Relaxed structures from a DFT study of an As vacancy near the interface of Al2O3 on As-terminated In0.5Ga0.5As(001)

They can include metastable forms and reference structures, such as a clean host or a free molecule. Learned potentials proposed many of the starting structures, and made any amorphous part.

A periodic cell (Al116As111Ga48H8In48O162, charge +3), relaxed in HSE06:
493
Lattice="11.849 11.7451 0 -11.849 11.7451 0 -0.5169 -0.4714 31.2563" pbc="T T T"
As 4.163 4.75 0.207
As -10.916 12.486 0.225
As 0.933 12.481 0.22
As -3.902 13.818 0.241
As 7.959 13.817 0.238
As 4.162 16.498 0.2
As -3.725 7.735 0.279
As -3.725 19.483 0.273
As -1.204 4.846 0.397
H 5.26 5.788 0.396
As -1.209 16.599 0.39
H 5.259 17.537 0.385
As 0.665 6.503 0.464
As 0.657 18.264 0.458
As -8.39 9.363 0.632
As 3.471 9.373 0.635
As -2.255 9.7 0.638
As 9.602 9.697 0.638
In -0.046 2.768 1.543
In -6.056 8.723 1.511
In 5.809 8.738 1.509
In -0.043 14.519 1.523
Ga -9.184 11.493 1.6
Ga 2.694 11.518 1.572
In -6.123 14.714 1.649
In 5.75 14.73 1.627
Ga -3.333 11.762 1.726
Ga 8.534 11.759 1.729
In -0.146 8.614 1.826
Ga 2.623 5.746 1.879
Ga -2.833 5.941 1.877
Ga 2.623 17.512 1.862
Ga -2.84 17.687 1.875
In -0.143 20.367 1.852
As -7.728 13.09 3.001
As 4.146 13.101 2.986
As -4.46 4.422 3.112
As 10.095 13.144 3.099
As -1.772 13.165 3.085
As -4.473 16.163 3.114
As 4.191 7.22 3.165
As -4.627 10.196 3.181
As 1.397 10.152 3.243
As 7.258 10.175 3.187
As 1.407 15.907 3.247
As 4.189 18.966 3.163
As 1.429 4.133 3.28
As 1.396 21.886 3.283
As -1.686 7.323 3.508
As -1.701 19.061 3.503
Ga 2.791 8.677 4.613
In -0.258 11.627 4.576
In 11.593 11.622 4.641
In -6.21 11.683 4.623
In 5.7 11.704 4.585
Ga -3.163 14.589 4.578
Ga 2.886 14.56 4.596
Ga 8.703 14.588 4.562
In -0.121 5.649 4.742
In 5.71 5.739 4.673
Ga -3.238 8.768 4.714
Ga -9.001 14.48 4.675
In -0.127 17.418 4.749
In 5.719 17.491 4.659
Ga 2.802 20.399 4.663
Ga 8.656 8.771 4.763
As 1.379 13.134 6.024
As -7.728 10.174 6.131
As 4.159 10.152 6.115
As -10.425 13.032 6.112
As -4.544 13.115 6.073
As 7.336 13.114 6.075
As -1.828 16.011 6.143
As -1.81 4.247 6.152
As 4.173 4.229 6.159
As -4.562 7.239 6.153
As 1.504 7.2 6.181
As 7.277 7.237 6.153
As 10.052 10.198 6.194
As -1.85 10.263 6.15
As 4.184 15.983 6.153
As 1.45 18.941 6.159
In -0.511 8.375 7.287
Ga 3.085 11.98 7.262
In -0.176 2.759 7.567
Ga -3.204 5.728 7.59
Ga 2.78 5.65 7.643
In -6.152 8.707 7.614
Ga -9.093 11.59 7.633
Ga -3.247 11.662 7.621
Ga 8.697 11.676 7.597
In -6.102 14.521 7.643
In -0.16 14.601 7.58
In 5.799 14.559 7.613
Ga -3.173 17.526 7.609
Ga 2.804 17.48 7.592
In -0.179 20.417 7.604
In 5.767 8.735 7.657
As -1.826 13.149 9.004
As 1.404 4.216 9.076
As -4.526 4.294 9.12
As -1.835 7.172 9.14
As 4.152 7.18 9.051
As -10.447 10.127 9.102
As -4.556 10.179 9.088
As 7.377 10.18 9.088
As -7.704 13.055 9.103
As 4.171 13.081 9.126
As 10.075 13.087 9.073
As -4.534 16.046 9.08
As 1.402 16.053 9.064
As 4.134 18.943 9.068
As -1.799 18.969 9.085
Ga -3.122 2.808 10.533
In -0.214 5.638 10.535
Ga -3.164 14.608 10.549
Ga 2.761 14.612 10.519
In -0.193 -0.136 10.553
Ga 2.788 2.779 10.569
In 5.725 5.713 10.606
Ga -3.223 8.713 10.559
Ga 8.714 8.702 10.589
In -6.117 11.619 10.62
In 5.803 11.587 10.584
In -0.236 17.475 10.555
In 5.684 17.495 10.575
Ga 2.762 20.374 10.552
In -0.528 11.915 10.837
Ga 3.09 8.228 10.942
As -4.562 7.218 12.021
As -7.675 10.055 12.001
As 4.211 10.069 12.026
As -10.474 13.116 12.008
As -4.485 13.14 12.023
As 1.424 13.12 11.992
As 7.357 13.142 12.025
As 1.361 18.916 12.008
As -4.543 18.968 12.024
As -1.775 4.202 12.063
As 4.136 4.229 12.076
As 1.326 7.057 12.1
As -1.811 10.099 12.092
As 10.081 10.173 12.056
As -1.768 15.964 12.053
As 4.123 15.992 12.061
Ga -9.061 11.585 13.329
Ga -3.201 5.701 13.42
Ga 2.778 11.56 13.37
Ga -3.194 17.45 13.439
Ga -3.125 11.74 13.547
Ga 8.758 11.722 13.504
Ga 2.664 17.423 13.497
In -0.188 20.401 13.512
In -0.173 2.772 13.621
Ga 2.694 5.58 13.588
In -6.116 8.646 13.603
In -0.175 8.641 13.57
In -6.045 14.571 13.581
In -0.179 14.55 13.629
In 5.791 14.582 13.557
In 5.79 8.618 13.659
As -10.436 10.243 14.823
As -7.704 12.989 14.804
As 4.142 12.995 14.797
As -1.884 7.131 14.883
As 1.41 10.237 14.856
As -4.464 10.256 14.915
As 7.404 10.282 14.923
As -1.875 18.895 14.874
As 4.003 18.872 14.933
As 4.011 7.115 14.952
As -4.548 4.41 15.056
As 1.387 15.993 15.143
As -4.539 16.155 15.071
As -1.729 1.334 15.159
As 1.368 4.2 15.192
As -1.722 13.087 15.162
Ga -3.081 8.766 16.33
Ga 2.847 8.848 16.311
Ga 8.779 8.771 16.328
Ga -9.009 8.867 16.284
In -6.234 11.553 16.405
In 5.612 11.552 16.405
Ga 2.775 14.269 16.427
Ga -3.157 2.932 16.489
In -0.334 5.78 16.509
Ga -9.057 14.238 16.452
Ga -3.15 14.689 16.509
In -0.333 17.536 16.492
In 5.515 5.714 16.596
In -11.94 11.506 16.623
In -0.105 11.519 16.648
In 5.5 17.468 16.569
As -5.282 7.968 17.51
As 0.732 7.979 17.504
As 6.573 7.97 17.514
As 0.738 19.727 17.495
H -3.419 12.071 17.744
H 8.416 12.075 17.744
As 4.57 15.268 17.74
As -9.72 12.277 17.788
As 2.125 12.302 17.772
As -4.529 13.106 17.785
As 7.308 13.112 17.784
As -7.271 15.257 17.761
As -1.216 9.46 17.923
As -7.177 9.584 17.858
As 4.678 9.582 17.865
As -1.209 21.207 17.924
As -1.864 4.499 18.253
As -1.855 16.253 18.252
H 1.059 19.431 18.945
H 1.052 7.692 18.954
Al 3.02 15.696 19.444
Al 3.018 3.951 19.45
O -2.235 11.509 19.736
O 9.609 11.511 19.732
O 1.416 4.663 19.752
O -4.971 5.909 19.824
O 1.417 16.407 19.752
O -4.97 17.653 19.825
Al -0.154 3.745 19.87
Al -4.932 7.853 19.911
Al 6.918 7.852 19.915
Al -0.152 15.49 19.872
O 0.002 1.96 19.954
Al -3.218 5.719 19.977
O 0.003 13.705 19.953
Al -3.217 17.464 19.979
Al -10.276 12.793 20.078
Al 1.574 12.795 20.072
O -4.902 9.628 20.179
O 6.945 9.628 20.182
Al -4.38 13.493 20.221
Al 7.465 13.494 20.221
O -7.303 12.093 20.307
O 4.542 12.089 20.306
O -3.073 7.493 20.394
O -3.073 19.237 20.396
Al -1.443 1.054 20.499
O -2.712 2.341 20.517
Al -3.504 10.675 20.514
Al 8.344 10.676 20.513
Al -1.44 12.799 20.502
O -2.708 14.085 20.519
O 3.828 5.168 20.56
O -9.09 14.229 20.621
O 2.762 14.226 20.607
O 3.829 16.91 20.556
Al -6.2 10.831 20.652
Al 5.649 10.83 20.656
O -5.758 14.536 20.714
O 6.084 14.534 20.713
Al -7.349 13.698 20.774
Al 4.495 13.692 20.779
Al -6.372 5.758 20.878
Al 5.478 5.756 20.88
Al 2.138 5.841 21.047
O -4.704 11.912 20.97
O 7.143 11.913 20.97
Al 2.139 17.585 21.044
O -6.393 7.524 21.087
O 5.456 7.523 21.089
O -10.717 11.622 21.277
O 1.134 11.618 21.268
O 2.639 7.52 21.409
O 2.64 19.263 21.408
O -0.695 3.866 21.591
O -3.103 4.962 21.599
O 0.399 6.384 21.601
O -0.692 15.61 21.593
O -3.101 16.707 21.6
O 0.4 18.129 21.599
Al -2.006 8.248 21.662
Al -2.005 19.994 21.661
O -0.306 8.884 21.844
O -0.305 20.628 21.845
O -2.708 9.877 21.873
O 9.141 9.878 21.872
Al -2.508 3.327 22.012
Al -7.706 8.325 22.013
Al 4.143 8.323 22.015
O -7.106 10.041 22.024
O 4.742 10.04 22.025
Al -2.506 15.072 22.015
O -1.347 0.748 22.276
O -1.342 12.493 22.278
O -5.605 5.131 22.401
Al 1.085 7.849 22.39
Al -11.201 10.397 22.364
Al 0.648 10.398 22.361
O -5.603 16.875 22.402
Al 1.086 19.594 22.388
O 1.997 4.763 22.502
O -7.44 14.4 22.501
O 4.404 14.399 22.502
Al -5.671 15.076 22.462
Al 6.175 15.077 22.461
O 1.998 16.51 22.502
Al 0.197 4.986 22.633
O -4.053 14.297 22.635
O 7.793 14.298 22.632
Al 0.198 16.733 22.633
Al 2.723 3.209 22.774
Al 2.723 14.96 22.785
Al -3.922 5.895 22.919
Al -3.921 17.64 22.92
O -2.577 7.169 22.982
O -9.917 9.395 23.027
O 1.93 9.395 23.028
O -2.577 18.914 22.982
Al -2.114 10.847 23.224
Al 9.735 10.849 23.221
Al -0.43 1.848 23.329
O 1.247 2.428 23.311
Al -0.429 13.596 23.331
O 1.248 14.173 23.313
Al -7.054 10.978 23.588
Al 4.794 10.977 23.589
O -1.745 3.002 23.667
O -7.744 7.725 23.717
O 4.104 7.724 23.718
O -5.952 12.493 23.747
O 5.896 12.494 23.745
O -1.743 14.748 23.669
O -0.438 10.731 23.815
O -0.439 22.477 23.815
O -3.375 11.768 24.014
O 8.473 11.768 24.012
Al -4.371 13.227 24.009
Al 7.478 13.227 24.006
O 1.237 7.293 24.091
O -8.304 12.259 24.122
O 3.544 12.259 24.124
O 1.238 19.039 24.089
O -4.761 7.043 24.238
O -4.761 18.789 24.237
O -0.396 5.167 24.32
O -5.728 14.899 24.31
O 6.119 14.9 24.309
O -0.396 16.914 24.321
O -3.529 4.854 24.379
O -5.718 10.009 24.376
O 6.13 10.01 24.376
Al -7.205 13.682 24.437
Al 4.645 13.681 24.439
O -3.528 16.599 24.38
O -2.804 9.439 24.517
O 9.045 9.439 24.516
O 3.23 3.298 24.618
Al -3.046 7.717 24.618
Al -9.268 8.568 24.555
Al 2.58 8.567 24.556
O 3.23 15.044 24.622
Al -3.045 19.463 24.617
Al -6.458 7.185 24.784
Al 5.392 7.184 24.784
Al -1.886 4.29 24.89
O -8.084 9.967 24.852
O 3.764 9.966 24.853
Al -1.885 16.037 24.893
O -0.029 1.4 25.006
Al -4.138 10.451 24.958
Al 7.711 10.451 24.957
O -0.028 13.144 25.007
Al -5.17 4.641 25.093
Al -5.169 16.385 25.094
Al 1.527 2.384 25.211
Al 1.526 14.128 25.215
O 5.11 5.479 25.259
Al 0.822 6.082 25.327
O 5.109 17.225 25.26
Al 0.821 17.831 25.327
Al -11.975 11.459 25.393
Al -0.126 11.458 25.392
Al -8.825 11.447 25.671
Al 3.024 11.445 25.672
Al 3.603 4.613 25.807
O -3.944 13.413 25.801
O 7.906 13.415 25.797
Al 3.602 16.36 25.809
O 2.48 5.9 25.945
O -10.492 10.743 25.939
O 1.357 10.742 25.939
O 2.479 17.645 25.945
O -2.27 6.985 25.953
Al -6.529 9.844 25.992
Al 5.32 9.844 25.993
O -2.268 18.73 25.95
O 0.994 3.681 26.24
O 0.994 15.425 26.241
O -6.518 8.087 26.317
O 5.331 8.087 26.317
O 2.224 8.434 26.311
O -9.386 13.045 26.28
O 2.464 13.044 26.283
O -6.902 13.716 26.259
O 4.948 13.716 26.259
O 2.224 20.179 26.309
O -1.982 3.453 26.439
O -1.983 15.198 26.441
O -1.519 11.787 26.482
O 10.33 11.787 26.481
Al -2.315 1.666 26.59
O -4.738 10.251 26.595
O 7.111 10.253 26.593
Al -2.317 13.412 26.593
Al -5.287 14.085 26.746
Al 6.565 14.086 26.743
O -5.031 15.847 26.743
O 6.821 15.848 26.741
O 0.305 6.691 26.927
O -7.431 11.108 26.877
O 4.418 11.107 26.877
O 0.304 18.438 26.927
Al -1.254 7.55 27.235
Al -1.256 19.297 27.233
O -0.698 9.246 27.265
Al 1.139 9.55 27.337
O -0.698 20.992 27.264
Al 1.14 21.296 27.336
O 3.521 3.852 27.447
O 3.521 15.597 27.448
Al 2.164 6.987 27.465
Al -8.342 13.778 27.526
Al 3.509 13.779 27.527
Al 2.164 18.733 27.466
Al 1.114 3.648 27.975
Al -6.63 7.616 28.049
Al 5.218 7.615 28.048
Al -1.217 10.821 27.983
Al 10.634 10.823 27.983
Al 1.115 15.395 27.976
O 3.842 6.528 28.25
O 3.844 18.273 28.247
Al -2.151 3.709 28.286
Al -5.086 4.842 28.34
Al -4.158 10.022 28.256
Al 7.692 10.022 28.254
Al -2.151 15.455 28.289
Al -5.089 16.584 28.342
O -2.466 1.933 28.361
O -5.253 6.576 28.435
O 6.594 6.574 28.434
O -3.459 8.469 28.401
O 8.388 8.468 28.393
O -11.378 11.118 28.382
O 0.47 11.117 28.381
O -2.467 13.679 28.364
O -4.942 13.776 28.414
O 6.908 13.773 28.41
O 1.861 2.125 28.615
Al -7.09 11.22 28.636
Al 4.761 11.221 28.636
O 1.861 13.87 28.617
O -0.491 4.106 28.671
O 1.7 5.275 28.704
O 1.79 8.445 28.653
O -2.794 11.116 28.714
O 9.056 11.115 28.712
O -0.49 15.853 28.671
O 1.7 17.023 28.702
O 1.791 20.19 28.651
O -3.379 4.909 28.753
O -1.511 6.761 28.824
O -7.13 9.156 28.785
O 4.718 9.155 28.785
O -3.382 16.653 28.753
O -1.515 18.506 28.82
O -7.391 13.081 28.893
O 4.46 13.081 28.894
Al 3.621 4.889 28.961
O -5.294 11.184 29.008
O 6.555 11.183 29.007
Al 3.623 16.635 28.96
Al -3.409 6.854 29.085
Al -3.411 18.599 29.081
O -8.86 11.039 29.187
O 2.989 11.039 29.186
Al -3.844 12.555 29.183
Al 8.007 12.554 29.18
O -6.421 15.838 29.217
O 5.432 15.838 29.213
Al -0.07 5.745 29.29
Al -10.286 12.199 29.338
Al 1.562 12.199 29.333
Al -0.072 17.494 29.288
Al -8.777 9.278 29.572
Al 3.073 9.278 29.57
Al -6.174 14.095 29.674
Al 5.679 14.097 29.671
H -2.384 9.444 30.459
H 9.469 9.444 30.458

A periodic cell (Al116As111Ga48H8In48O162, charge +2, net moment 1 μB), relaxed in HSE06:
493
Lattice="11.849 11.7451 0 -11.849 11.7451 0 -0.5169 -0.4714 31.2563" pbc="T T T"
As 4.153 4.756 0.214
As -10.911 12.517 0.237
As 0.935 12.486 0.225
As -3.909 13.82 0.243
As 7.955 13.82 0.238
As 4.163 16.5 0.202
As -3.72 7.745 0.282
As -3.732 19.49 0.277
As -1.195 4.86 0.403
H 5.252 5.793 0.4
As -1.205 16.605 0.395
H 5.261 17.538 0.383
As 0.672 6.519 0.479
As 0.661 18.27 0.47
As -8.378 9.377 0.64
As 3.464 9.373 0.636
As -2.25 9.708 0.644
As 9.598 9.701 0.644
In -6.045 8.739 1.535
In 5.795 8.743 1.533
In -0.045 14.521 1.534
In -0.033 2.798 1.577
Ga -9.186 11.503 1.606
Ga 2.682 11.51 1.591
In 5.75 14.732 1.641
Ga -3.334 11.764 1.741
Ga 8.535 11.766 1.739
In -6.13 14.718 1.656
In -0.142 8.631 1.847
Ga 2.622 5.752 1.902
Ga -2.826 5.951 1.882
Ga 2.628 17.513 1.871
Ga -2.846 17.692 1.875
In -0.147 20.372 1.865
As -7.737 13.099 3.009
As 4.144 13.101 2.992
As -4.455 4.43 3.115
As -1.773 13.168 3.092
As 10.098 13.154 3.105
As -4.479 16.171 3.114
As 4.178 7.232 3.189
As -4.606 10.196 3.209
As 7.256 10.183 3.197
As 4.193 18.97 3.17
As 1.409 4.181 3.332
As 1.398 10.16 3.275
As 1.411 15.907 3.254
As 1.397 21.891 3.289
As -1.685 7.331 3.512
As -1.705 19.06 3.507
In -0.278 11.626 4.606
In 11.595 11.629 4.649
In -6.214 11.685 4.623
In 5.695 11.711 4.602
Ga -3.172 14.593 4.581
Ga 2.884 14.555 4.611
Ga 8.713 14.602 4.573
In 5.703 5.742 4.681
Ga 2.772 8.667 4.668
Ga -9.009 14.498 4.683
In 5.728 17.499 4.671
Ga 2.804 20.401 4.672
In -0.12 5.732 4.824
Ga -3.198 8.769 4.762
Ga 8.652 8.77 4.771
In -0.129 17.415 4.754
As 1.375 13.136 6.031
As -7.724 10.172 6.137
As 4.157 10.162 6.127
As -10.426 13.04 6.12
As -4.563 13.128 6.069
As 7.344 13.122 6.078
As -1.831 16.009 6.144
As 4.16 4.245 6.17
As -1.804 4.262 6.164
As -4.556 7.245 6.165
As 7.274 7.238 6.161
As 10.053 10.199 6.197
As -1.82 10.251 6.2
As 4.189 15.985 6.156
As 1.45 18.936 6.163
As 1.447 7.3 6.283
Ga 3.038 11.948 7.303
In -0.17 2.775 7.58
Ga 2.763 5.695 7.631
Ga -3.168 5.767 7.599
In -6.14 8.716 7.631
Ga -9.091 11.592 7.634
Ga -3.233 11.685 7.596
Ga 8.7 11.678 7.602
In -6.111 14.532 7.645
In -0.185 14.579 7.59
In 5.808 14.566 7.62
Ga -3.177 17.517 7.612
Ga 2.8 17.47 7.601
In -0.179 20.414 7.607
In 5.759 8.737 7.663
In -0.265 8.762 7.698
As -1.8 13.098 9.02
As 1.406 4.24 9.081
As -4.508 4.309 9.118
As -1.809 7.213 9.136
As 4.162 7.173 9.061
As -10.445 10.124 9.103
As -4.527 10.178 9.088
As 7.379 10.179 9.089
As -7.704 13.053 9.106
As 4.178 13.082 9.119
As 10.077 13.092 9.075
As -4.514 16.021 9.087
As 1.404 16.027 9.062
As 4.135 18.939 9.067
As -1.796 18.961 9.084
Ga -3.127 2.809 10.535
In -0.235 5.654 10.536
In -0.299 11.535 10.464
Ga -3.129 14.562 10.546
Ga 2.743 14.562 10.531
In -0.228 17.458 10.545
In -0.193 -0.137 10.551
Ga 2.783 2.785 10.56
In 5.736 5.699 10.6
Ga -3.209 8.686 10.583
Ga 8.716 8.697 10.585
In -6.105 11.603 10.604
In 5.794 11.581 10.582
In 5.674 17.475 10.574
Ga 2.764 20.366 10.553
Ga 3.053 8.251 10.91
As 1.366 13.013 11.889
As -4.581 7.201 12.025
As -7.672 10.051 11.998
As -1.786 10.11 12.049
As 4.206 10.059 12.022
As -10.472 13.115 12.005
As -4.481 13.126 12.017
As 7.353 13.136 12.023
As -1.761 15.949 12.043
As 1.361 18.904 12.005
As -4.537 18.958 12.02
As -1.778 4.196 12.067
As 4.139 4.223 12.073
As 1.323 7.055 12.1
As 10.083 10.169 12.054
As 4.108 15.97 12.055
Ga -9.059 11.581 13.323
Ga 2.76 11.569 13.33
Ga -3.21 5.694 13.42
Ga -3.186 17.435 13.427
In -0.197 8.642 13.547
Ga -3.092 11.725 13.505
Ga 8.756 11.716 13.5
Ga 2.66 17.402 13.494
In -0.186 20.393 13.505
In -0.174 2.768 13.618
Ga 2.695 5.58 13.577
In -6.121 8.634 13.602
In 5.785 8.608 13.643
In -0.173 14.47 13.551
In -6.04 14.56 13.568
In 5.781 14.573 13.553
As -10.433 10.236 14.82
As 1.414 10.225 14.835
As -7.7 12.982 14.802
As 4.128 12.983 14.784
As -1.885 7.121 14.879
As -4.443 10.244 14.887
As 7.402 10.27 14.915
As -1.875 18.885 14.866
As 3.997 18.857 14.934
As 4.015 7.105 14.951
As -4.553 4.398 15.057
As -1.713 13.07 15.145
As 1.368 15.943 15.101
As -4.535 16.144 15.063
As -1.727 1.325 15.158
As 1.373 4.193 15.188
Ga -3.077 8.758 16.321
Ga 2.845 8.844 16.299
Ga 8.778 8.76 16.321
Ga -9.009 8.855 16.282
In -6.213 11.536 16.378
In 5.603 11.541 16.387
Ga -9.054 14.229 16.449
Ga 2.769 14.26 16.416
Ga -3.159 2.921 16.483
In -0.332 5.773 16.5
Ga -3.139 14.674 16.488
In -0.329 17.507 16.461
In 5.522 5.703 16.59
In -11.937 11.494 16.62
In -0.094 11.505 16.63
In 5.501 17.46 16.569
As -5.28 7.964 17.507
As 0.733 7.973 17.498
As 6.572 7.964 17.513
As 0.737 19.703 17.481
H -3.41 12.064 17.74
H 8.407 12.061 17.739
As 4.56 15.259 17.74
As -9.721 12.272 17.791
As 2.126 12.298 17.776
As -4.521 13.097 17.772
As 7.302 13.101 17.776
As -7.27 15.248 17.767
As -1.214 9.455 17.917
As -7.171 9.585 17.85
As 4.676 9.577 17.861
As -1.206 21.188 17.916
As -1.854 16.249 18.246
As -1.864 4.497 18.252
H 1.055 7.684 18.948
H 1.056 19.4 18.93
Al 3.017 3.951 19.449
Al 3.016 15.696 19.443
O -2.236 11.508 19.738
O 9.612 11.508 19.733
O 1.416 4.663 19.753
O -4.969 5.908 19.825
O 1.416 16.408 19.754
O -4.968 17.652 19.826
Al -0.156 3.745 19.868
Al -4.932 7.851 19.908
Al 6.92 7.851 19.912
Al -0.156 15.491 19.869
O 0.002 1.96 19.957
Al -3.216 5.718 19.976
O 0.002 13.705 19.957
Al -3.214 17.462 19.975
Al -10.276 12.792 20.079
Al 1.572 12.794 20.073
O -4.903 9.626 20.18
O 6.947 9.626 20.181
Al -4.379 13.49 20.206
Al 7.466 13.491 20.208
O -7.308 12.096 20.309
O 4.54 12.092 20.309
O -3.073 7.492 20.396
O -3.072 19.236 20.396
Al -1.443 1.053 20.499
O -2.713 2.338 20.518
Al -3.506 10.675 20.513
Al 8.344 10.675 20.511
Al -1.441 12.799 20.502
O -2.71 14.084 20.52
O 3.829 5.169 20.56
Al -6.204 10.83 20.644
Al 5.647 10.829 20.647
O -9.092 14.233 20.633
O 2.759 14.231 20.625
O 3.829 16.911 20.556
O -5.75 14.535 20.712
O 6.091 14.536 20.711
Al -7.346 13.703 20.767
Al 4.5 13.698 20.773
Al -6.371 5.757 20.877
Al 5.48 5.755 20.879
Al 2.139 5.842 21.046
O -4.708 11.913 20.962
O 7.142 11.912 20.963
Al 2.139 17.586 21.044
O -6.393 7.523 21.087
O 5.458 7.522 21.089
O -10.717 11.623 21.282
O 1.131 11.62 21.272
O 2.64 7.521 21.408
O 2.641 19.265 21.409
O -0.695 3.866 21.59
O -3.102 4.962 21.6
O 0.4 6.385 21.601
O -0.693 15.611 21.592
O -3.1 16.707 21.6
O 0.4 18.13 21.601
Al -2.008 8.25 21.662
Al -2.006 19.994 21.661
O -0.307 8.885 21.846
O -0.306 20.629 21.848
O -2.711 9.879 21.875
O 9.14 9.879 21.873
Al -2.508 3.326 22.012
Al -7.705 8.325 22.013
Al 4.145 8.324 22.013
O -7.107 10.041 22.022
O 4.743 10.04 22.023
Al -2.507 15.071 22.015
O -1.347 0.747 22.276
O -1.344 12.493 22.279
O -5.603 5.131 22.401
Al 1.086 7.851 22.388
Al -11.203 10.398 22.367
Al 0.645 10.399 22.363
O -5.602 16.875 22.402
Al 1.087 19.595 22.39
O 1.998 4.763 22.5
O -7.434 14.401 22.498
O 4.412 14.399 22.5
Al -5.667 15.074 22.461
Al 6.18 15.076 22.46
O 1.999 16.509 22.501
Al 0.199 4.985 22.631
O -4.05 14.299 22.642
O 7.796 14.299 22.637
Al 0.199 16.732 22.632
Al 2.723 3.205 22.759
Al 2.723 14.953 22.763
Al -3.92 5.895 22.918
Al -3.92 17.639 22.919
O -2.579 7.17 22.983
O -9.918 9.396 23.03
O 1.93 9.398 23.028
O -2.577 18.915 22.983
Al -2.115 10.85 23.224
Al 9.734 10.85 23.222
Al -0.428 1.849 23.327
O 1.247 2.429 23.307
Al -0.428 13.596 23.33
O 1.248 14.174 23.307
Al -7.054 10.979 23.587
Al 4.795 10.979 23.587
O -1.742 3.002 23.667
O -7.743 7.727 23.718
O 4.105 7.726 23.717
O 5.897 12.495 23.749
O -1.74 14.749 23.67
O -0.44 10.731 23.817
O -5.952 12.494 23.751
O -0.44 22.477 23.818
O -3.376 11.769 24.017
O 8.473 11.77 24.014
Al -4.372 13.229 24.014
Al 7.478 13.229 24.01
O 1.24 7.295 24.087
O -8.305 12.261 24.121
O 3.545 12.261 24.121
O 1.239 19.04 24.089
O -4.762 7.04 24.241
O -4.761 18.788 24.239
O -0.395 5.169 24.318
O -5.728 14.901 24.311
O 6.121 14.902 24.31
O -0.395 16.915 24.32
O -3.526 4.854 24.379
O -5.72 10.009 24.376
O 6.13 10.009 24.375
Al -7.206 13.685 24.437
Al 4.644 13.685 24.437
O -3.527 16.601 24.381
O -2.806 9.439 24.518
O 9.044 9.44 24.516
O 3.23 3.299 24.614
Al -3.046 7.717 24.621
Al -9.268 8.569 24.557
Al 2.581 8.569 24.555
O 3.23 15.044 24.615
Al -3.046 19.463 24.619
Al -6.459 7.185 24.786
Al 5.391 7.185 24.784
Al -1.884 4.29 24.891
O -8.085 9.969 24.852
O 3.765 9.969 24.851
Al -1.884 16.037 24.893
O -0.024 1.4 25.003
Al -4.139 10.45 24.959
Al 7.711 10.451 24.957
O -0.022 13.145 25.004
Al -5.169 4.644 25.093
Al -5.169 16.387 25.095
Al 1.53 2.388 25.207
Al 1.531 14.132 25.208
O 5.109 5.48 25.259
Al 0.823 6.085 25.323
O 5.109 17.225 25.259
Al 0.822 17.831 25.326
Al -11.974 11.462 25.395
Al -0.126 11.462 25.394
Al -8.825 11.45 25.672
Al 3.025 11.449 25.671
Al 3.601 4.613 25.805
O -3.946 13.415 25.805
O 7.905 13.417 25.801
Al 3.6 16.36 25.806
O 2.48 5.902 25.943
O -10.491 10.746 25.943
O 1.358 10.745 25.939
O 2.48 17.648 25.945
O -2.271 6.986 25.956
Al -6.53 9.845 25.993
Al 5.32 9.845 25.992
O -2.269 18.733 25.953
O 0.995 3.683 26.237
O 0.995 15.429 26.237
O -6.519 8.088 26.318
O 5.329 8.088 26.317
O 2.226 8.437 26.311
O -9.385 13.048 26.279
O 2.465 13.047 26.28
O -6.904 13.721 26.259
O 4.947 13.721 26.258
O 2.225 20.182 26.313
O -1.981 3.455 26.441
O -1.983 15.2 26.443
O -1.518 11.793 26.483
O 10.333 11.792 26.484
Al -2.317 1.669 26.595
O -4.739 10.251 26.595
O 7.111 10.252 26.593
Al -2.32 13.414 26.599
Al -5.289 14.088 26.749
Al 6.563 14.09 26.745
O -5.031 15.851 26.744
O 6.823 15.852 26.742
O 0.305 6.7 26.916
O -7.431 11.111 26.876
O 4.419 11.11 26.875
O 0.304 18.444 26.921
Al -1.253 7.55 27.237
Al -1.255 19.298 27.237
O -0.699 9.249 27.265
Al 1.14 9.553 27.337
O -0.697 20.995 27.268
Al 1.142 21.3 27.342
O 3.517 3.856 27.448
O 3.517 15.6 27.447
Al 2.159 6.988 27.466
Al -8.345 13.782 27.528
Al 3.507 13.781 27.528
Al 2.161 18.734 27.468
Al 1.114 3.654 27.973
Al 5.214 7.617 28.049
Al -1.217 10.824 27.984
Al 10.634 10.826 27.987
Al 1.115 15.399 27.973
Al -6.633 7.619 28.051
O 3.839 6.53 28.25
O 3.842 18.274 28.249
Al -2.151 3.711 28.289
Al -5.086 4.846 28.341
Al -4.158 10.024 28.257
Al 7.692 10.023 28.255
Al -2.152 15.458 28.293
Al -5.091 16.589 28.345
O -2.468 1.937 28.364
O -5.254 6.58 28.436
O 6.592 6.578 28.434
O -3.455 8.472 28.399
O 8.391 8.469 28.393
O -11.379 11.121 28.39
O 0.469 11.121 28.381
O -2.47 13.683 28.368
O -4.945 13.779 28.417
O 6.906 13.774 28.411
O 1.86 2.129 28.613
Al -7.091 11.224 28.637
Al 4.759 11.223 28.636
O 1.86 13.873 28.614
O -0.491 4.106 28.673
O 1.694 5.282 28.704
O 1.789 8.449 28.652
O -2.796 11.12 28.711
O 9.054 11.118 28.711
O -0.49 15.853 28.671
O 1.696 17.028 28.702
O 1.792 20.193 28.655
O -3.379 4.912 28.755
O -1.507 6.761 28.826
O -7.132 9.159 28.784
O 4.716 9.158 28.783
O -3.384 16.657 28.755
O -1.513 18.506 28.823
O -7.392 13.085 28.894
O 4.459 13.084 28.894
Al 3.618 4.893 28.966
O -5.296 11.185 29.006
O 6.553 11.183 29.006
Al 3.622 16.637 28.963
Al -3.407 6.859 29.093
Al -3.411 18.603 29.089
O -8.862 11.043 29.186
O 2.988 11.042 29.183
Al -3.849 12.557 29.189
Al 8.004 12.556 29.185
O -6.424 15.842 29.217
O 5.432 15.84 29.21
Al -0.076 5.74 29.314
Al -10.287 12.205 29.346
Al 1.561 12.202 29.337
Al -0.076 17.489 29.306
Al -8.777 9.282 29.578
Al 3.071 9.281 29.573
Al -6.176 14.099 29.68
Al 5.678 14.099 29.675
H 9.471 9.449 30.465
H -2.376 9.454 30.466
